DFT results

We ran transition-state theory on rev-vdW-DF2//r²SCAN+rVV10 on the reaction [C4H9S]* + CoCp2 → C5H5* + [C4H9S]Co(C5H5) (CoCp2 = bis(cyclopentadienyl)cobalt) at a full inhibitor layer of butanethiol (bound by BuSH → C4H9S* + ½ H2; 5.7 per nm²) on bare Ru(0001) slab (1.57 nm² supercell, gas pressure 10 Pa) (remark: not checked against measurements; from a constrained structure, not a true saddle; the final products' energy is unknown; with estimated vibrations) and found that its log10 of the net rate per site in s⁻¹, ignoring competing reactions (150 °C) is -68.8, its log10 of the net rate per site in s⁻¹, ignoring competing reactions (250 °C) is -55.8 and its log10 of the net rate per site in s⁻¹, ignoring competing reactions (350 °C) is -46.9.
When the reaction [CH3O3S]* + Ru(EtCp)2 → EtCp* + [CH3O3S]Ru(EtCp)* (Ru(EtCp)2 = bis(ethylcyclopentadienyl)ruthenium) at a full inhibitor layer of methanesulfonic acid (bound by MeSO3H → CH3SO3* + ½ H2; 5.6 per nm²), less one molecule per cell, on pristine TiN(100) (1.78 nm² supercell, gas pressure 10 Pa) is calculated with transition-state theory on r²SCAN+rVV10 (remark: not checked against measurements; a lower path may exist; from a constrained structure, not a true saddle; the final products' energy is unknown; with estimated vibrations), the log10 of the net rate per site in s⁻¹, ignoring competing reactions (150 °C) is -76.5, the log10 of the net rate per site in s⁻¹, ignoring competing reactions (250 °C) is -62.0 and the log10 of the net rate per site in s⁻¹, ignoring competing reactions (350 °C) is -52.2.
We ran transition-state theory on optB88-vdW//r²SCAN+rVV10 on the reaction [C4H9S]* + ZrCl4 → Cl* + [C4H9S]ZrCl3 at a full inhibitor layer of butanethiol (bound by BuSH + OH* → C4H9S* + H2O; 3.3 per nm²) on amorphous HfO2 with 6.7 OH per nm² (1.19 nm² cell, gas at 10 Pa) (remark: not checked against measurements; in the adsorbed product the ligand only bridges to the surface; no saddle was found; one patch of a glass that a learned potential made; the products lie above the transition state; with estimated vibrations) and found that its log10 of the net rate per site in s⁻¹, ignoring competing reactions (150 °C) is -2.9, its log10 of the net rate per site in s⁻¹, ignoring competing reactions (250 °C) is 1.5 and its log10 of the net rate per site in s⁻¹, ignoring competing reactions (350 °C) is 2.6.
When the reaction [C8H18O3P]* + Ru(tmm)(CO)3 → [C8H18O3P]Ru(tmm)(CO)2* + CO (Ru(tmm)(CO)3 = tricarbonyl(trimethylenemethane)ruthenium) at a full inhibitor layer of octylphosphonic acid (bound by OctPO3H2 → PC8H18O3* + ½ H2; 5.4 per nm²) on bare Cu(111) slab (1.48 nm² supercell, gas pressure 10 Pa) is calculated with transition-state theory on r²SCAN+rVV10 (remark: not checked against measurements; an inhibitor lifts off the surface, over an unknown barrier; from a constrained structure, not a true saddle; the final products' energy is unknown; with estimated vibrations), the log10 of the net rate per site in s⁻¹, ignoring competing reactions (150 °C) is -74.4, the log10 of the net rate per site in s⁻¹, ignoring competing reactions (250 °C) is -60.4 and the log10 of the net rate per site in s⁻¹, ignoring competing reactions (350 °C) is -50.8.
We ran transition-state theory on r²SCAN+rVV10 on the reaction C7H18NSi* + H2O → SiMe3(NEt2) + OH* at a full inhibitor layer of (diethylamino)trimethylsilane (bound by SiMe3(NEt2) → SiC7H18N* + ½ H2; 2.0 per nm²) on bare W(110) slab (1.48 nm² supercell, gas pressure 10 Pa) (remark: this method missed its lab check on layers' densities and losses; the loss may only thin the layer) and found that its log10 of the net rate per site in s⁻¹, ignoring competing reactions (150 °C) is -7.0, its log10 of the net rate per site in s⁻¹, ignoring competing reactions (250 °C) is -5.3, its log10 of the net rate per site in s⁻¹, ignoring competing reactions (350 °C) is -4.1 and its log10 of the net rate per site in s⁻¹, ignoring competing reactions (450 °C) is -3.3.
We ran transition-state theory on rev-vdW-DF2//r²SCAN+rVV10 on the reaction [C4H12NSi]* + Ru(cymene)(chd) → [C4H12NSi]Ru(cymene)* + chd (Ru(cymene)(chd) = (1,3-cyclohexadiene)(p-cymene)ruthenium) at a full inhibitor layer of bis(dimethylamino)dimethylsilane (bound by SiMe2(NMe2)2 + H* → SiC4H12N* + C2H7N; 0.7 per nm²) on methylated a-SiO2 (SiOCH model) with 2.8 Si-CH3 and 1.4 OH per nm² (1.45 nm² supercell, gas pressure 10 Pa) (remark: not checked against measurements; from a constrained structure, not a true saddle; one patch of a glass that a learned potential made; the products lie above the transition state; the slab may have a lower form; the top may be a constrained point on the way into the layer; with estimated vibrations) and found that its log10 of the net rate per site in s⁻¹, ignoring competing reactions (150 °C) is -23.9, its log10 of the net rate per site in s⁻¹, ignoring competing reactions (250 °C) is -19.3 and its log10 of the net rate per site in s⁻¹, ignoring competing reactions (350 °C) is -16.5.
When the reaction Mo(CO)6 → Mo(CO)5* + CO* at a full inhibitor layer of butyltrihydroxysilane (bound by Si(nBu)(OH)3 → SiC4H11O3* + ½ H2; 5.2 per nm²) on bare Mo(110) slab (1.54 nm² supercell, gas pressure 10 Pa) is calculated with transition-state theory on optB88-vdW//r²SCAN+rVV10 (remark: not checked against measurements; an inhibitor lifts off the surface, over an unknown barrier; from a constrained structure, not a true saddle; includes a rearrangement of the surface; other bonds change too; the final products' energy is unknown; the inhibitors move aside, over an unknown barrier; the reference layer relaxed to a lower form; with estimated vibrations), the log10 of the net rate per site in s⁻¹, ignoring competing reactions (150 °C) is -81.3, the log10 of the net rate per site in s⁻¹, ignoring competing reactions (250 °C) is -66.5 and the log10 of the net rate per site in s⁻¹, ignoring competing reactions (350 °C) is -56.4.
When the reaction Ru(acac)2(CO)2 → Ru(acac)(CO)2* + acac* (Ru(acac)2(CO)2 = bis(acetylacetonato)dicarbonylruthenium) on hydroxylated m-ZrO2(-111) slab carrying 4.5 bridging OH per nm² (1.33 nm² supercell, gas pressure 10 Pa) is calculated with transition-state theory on HSE06-D3(BJ)//r²SCAN+rVV10 (remark: r2SCAN+rVV10 missed its lab check on sticking probabilities; a higher saddle may lie on the way; crowded by its periodic images; includes a rearrangement of the surface; the adsorbed molecule has a nearly broken bond; the product can fall back, so it assumes a further step that takes 1 s), the log10 of the net rate per site in s⁻¹, ignoring competing reactions (150 °C) is -0.9, the log10 of the net rate per site in s⁻¹, ignoring competing reactions (250 °C) is 1.5, the log10 of the net rate per site in s⁻¹, ignoring competing reactions (350 °C) is 1.4 and the log10 of the net rate per site in s⁻¹, ignoring competing reactions (450 °C) is -0.5.